{"formula": "ZrFeGe2", "sg": "P4/nmm", "xc": "DFT-r2SCAN", "shear modulus [GPa]": 79.6, "Young's modulus [GPa]": 197, "Poisson ratio": 0.24, "density [g/cm³]": 7.29, "hydrostatic bulk modulus [GPa]": 126, "universal anisotropy index": 0.47}